PBE+D3(BJ) predicts that a neutral Si vacancy in β-Si3N4 (P63/m) (28-atom cell, N-rich) (remark: doubtful: it includes the strain energy of another functional's geometry) has an energy of formation of 8.47 eV.

DFT-PBE predicts that Ti3Ni (Pm-3m, cubic) has a density of states within about 0.4 eV of the Fermi energy of 1.645 states/eV per atom, a Drude plasma energy ħω_p averaged over directions of 3.713 eV and a ρ × λ (directional average) of 8.228 10⁻¹⁶ Ω m².

DFT-PBE gives ordered Zr0.25Ti0.75Ga0.25Al0.75 (Pm, monoclinic) a density of states within about 0.4 eV of the Fermi energy of 0.828 states/eV per atom and a ΔH_mix relative to Ti4GaAl3 (Pmmm) and Zr4GaAl3 (Pmmm) of 19.29 meV/atom.

DFT-PBEsol gives CoPtAgAl(110) surface (F-43m, cubic) (t_film = 8.6 Å) an E_vac − EF of 4.79 eV.

rigid-ion Morse (force field) predicts that MgSnGeO5 (Amm2, orthorhombic) has a B0 of 172 GPa.

HSE06@PBE gives TlBiSeTe(11-20) surface (R3m, rhombohedral) (t_film = 8.7 Å) a computed min. direct gap of 1.538 eV.

DFT-PBE gives SbSn2 (P2) a V/N of 28.8 Å^3/atom.

DFT-PBE predicts that a neutral vacant N site (next to 6 Sc) in ordered Sc0.5In0.5N (R-3m, rhombohedral) (supercell of 32 atoms) has a computed largest spacing between adjacent energy levels near the Fermi level of 0.422 eV and a computed gap between the highest occupied and lowest unoccupied levels of 0.000 eV.

DFT (LDA) gives the (001) surface of rock-salt PbSe (Fm-3m) (9.3 Å film) a VBM depth below vacuum of 4.60 eV.

PET-OMat-S (machine-learned potential) predicts that orthorhombic WP(100) surface (t_film = 5.8 Å) has a surface energy of 2.12 J m-2.

DFT-PBE predicts that a neutral Al vacancy (site 1 of 3) in Al3GaP4 (Cm) (32-atom cell, from the pure elements) (remark: doubtful: it includes the strain energy of another functional's geometry) has an energy of formation of 4.65 eV.

SevenNet-l3i5 (machine-learned potential) gives a neutral vacant Se site (site 2 of 3) in ordered HfSe1.5Te0.5 (P3m1, trigonal) (pure-element reservoirs, 24-atom supercell) (remark: doubtful: it includes the strain energy of another functional's geometry) an energy of formation of 3.27 eV.

DFT-PBEsol gives Al-site Sn (site 2 of 2) in ordered In0.25Ga0.25Al0.5Sb (P1, triclinic) (on 1 of 8 sublattice sites) (remark: doubtful: it includes the strain energy of another functional's geometry) an energy of substitution of 0.72 eV.

DFT-r2SCAN gives LuTaO4 (P2/c, monoclinic) (remark: doubtful: it includes the strain energy of another functional's geometry) a formation energy from the elements of -3.62 eV/atom.

DFT-PBEsol predicts that the (10-10) surface of Zn6As3BrCl2 (P31m) (12.3 Å film) has a computed band-gap energy of 0.64 eV.

PBE+D3 predicts that ordered Mg0.5Cd0.5S(11-20) surface (P3m1, trigonal) (t_film = 10.2 Å) has an electron affinity χ of 3.79 eV.